First-principles data

The ligand transfer Cl* + Htfac → tfac* + HCl (tfac = trifluoroacetylacetonate), which hands tfac to a top Hf atom (originally bonded to 4 O and 3 Cl) on chlorine-terminated m-HfO2(-111) with a Cl surface density of 9.2 nm⁻² (periodic surface cell, 1.31 nm² in area) was studied in transition-state theory on rev-vdW-DF2//r2SCAN+rVV10 (remark: r2SCAN+rVV10 missed its lab check on barriers; a higher saddle may lie on the way; a lower path may exist; includes the strain of a crowded layer), where its base-10 logarithm of the forward rate per unoccupied site in s⁻¹, from the gas at 1 Torr, 150 °C equals -10.5, its base-10 logarithm of the forward rate per unoccupied site in s⁻¹, from the gas at 1 Torr, 250 °C equals -8.6, its base-10 logarithm of the forward rate per unoccupied site in s⁻¹, from the gas at 1 Torr, 350 °C equals -7.2, its log10 of the rate coefficient in s⁻¹ for crossing the activation barrier from the adsorbed state, 150 °C equals -2.8, its log10 of the rate coefficient in s⁻¹ for crossing the activation barrier from the adsorbed state, 250 °C equals 0.1 and its log10 of the rate coefficient in s⁻¹ for crossing the activation barrier from the adsorbed state, 350 °C equals 2.0.
Within transition-state theory on HSE06-D3(BJ)//r2SCAN+rVV10 with a CCSD(T) cluster correction, the reaction O-SiH2(NHtBu)* + NH2 → O-SiH(NHtBu)* + NH3 (hydrogen abstraction by a radical; following O-H* + SiH2(NHtBu)2 → O-SiH2(NHtBu)* + tBuNH2; the grafted Si is bonded to one O of the surface) on OH-terminated α-cristobalite SiO2(101) with 4.9 OH nm⁻² as single silanols (simulation box cross-sectional area: 1.63 nm2) (remark: not checked against measurements; depends by tenths of an eV on whether the radical is hydrogen-bonded; depends on whether the radical takes a hydrogen bond) is found to have a log10 of the gas-surface reaction rate per available site (s⁻¹) at a reactant partial pressure of 1 Torr and 100 °C of 1.2, a log10 of the gas-surface reaction rate per available site (s⁻¹) at a reactant partial pressure of 1 Torr and 200 °C of 1.7, a log10 of the gas-surface reaction rate per available site (s⁻¹) at a reactant partial pressure of 1 Torr and 300 °C of 2.1, a log10 of the gas-surface reaction rate per available site (s⁻¹) at a reactant partial pressure of 1 Torr and 400 °C of 2.4, a log10(k_f/s⁻¹) at 100 °C starting from the adsorbed pre-reaction complex of 5.5 and a log10(k_f/s⁻¹) at 200 °C starting from the adsorbed pre-reaction complex of 7.1.